Crystal & Space group & observed & Functional & Formation energy per atom [eV/atom] \\
\hline
rhombohedral B1 Br1 H4 Na2 & R3m & - & r²SCAN & -0.7 \\
monoclinic Ag2 Cd1 S4 Si1 & Pc & - & r²SCAN & -0.6 \\
tetragonal Ge1 In2 Te4 & I4̄ & - & HSEsol & -0.2 \\
trigonal O9 Ti2 V4 & P3̄c1 & - & r2SCAN+U & -2.8 \\
orthorhombic Nb6 Rh1 W5 & Immm & - & r²SCAN & -0.1 \\
tetragonal Ba1 Cu4 Fe1 La4 O13 & P4/m & - & r2SCAN+rVV10 & -2.5 \\
rhombohedral Al1 N2 Zr1 & R3̄m & - & r²SCAN & -1.5 \\
fcc Hg & - & - & r²SCAN & 0.0 \\
Nb2Fe3Si & P63/mmc & - & r²SCAN & -0.3 \\
cubic Bi4 Cu3 La3 & I4̄3d & - & HSEsol & -0.8 \\
orthorhombic S2 Se1 Y2 & Pnma & - & r2SCAN+rVV10 & -2.3 \\
tetragonal Al1 Fe6 Ge1 & P4/mmm & - & r²SCAN & -0.1 \\
monoclinic Cr2 Na1 S4 & P2/m & - & r²SCAN & -1.0 \\
orthorhombic Ge1 N1 V3 & Cmcm & - & r²SCAN & -0.8 \\
Na3BP2 & P21/c & - & HSE06+D3 & -0.4 \\
monoclinic Ca1 O3 Si1 & P2₁/c & Ca1 O3 Si1 (β, P-1): formation enthalpy = -3.3906 eV/atom (298 K) & r²SCAN & -3.2 \\
Ti5GaSn3 & P63/mcm & - & r²SCAN & -0.5 \\
monoclinic Cs2 F8 Ni3 & C2/m & - & r2SCAN+U & -2.5 \\
orthorhombic Hf3 S4 & Cmmm & - & r²SCAN & -1.6 \\
tetragonal Ba2 Ca1 F1 O5 Sb1 & I4mm & - & r²SCAN & -2.9 \\
monoclinic Li2 O3 Ru1 & C2/m & - & HSE & -1.6 \\
Mg3TeSe2 & Cc & - & r2SCAN+rVV10 & -1.3 \\
orthorhombic Hf1 Ir1 Zn1 & Cmcm & - & r²SCAN & -0.8 \\
zinc-blende AlN & - & AlN (P63mc): formation enthalpy = -322 kJ/mol & r²SCAN & -1.6 \\